First-principles data

| Compound | Case | Method | Remark | Shortest bond length N-Ta [Å] | Longest bond length N-Ta [Å] | Bond length N-Si (to the adsorbate) [Å] |
|---|---|---|---|---|---|---|
| adsorbate-free cubic-phase TaN(100) with structural distortion | surface N atom (bonded to 4 Ta, and to Si of the adsorbate; 0.3 Å above the adsorbate-free surface's top heavy atom) beside reacted SiH3Cl (split into SiH2 (on N and Ta), H (on Ta) and Cl (on Ta)), adsorption density 0.65 nm⁻² | r2SCAN+rVV10 | the thin slab distorts; the surface is metastable, as it has a lower form; other products may be lower | 2.21 | 2.23 | 1.79 |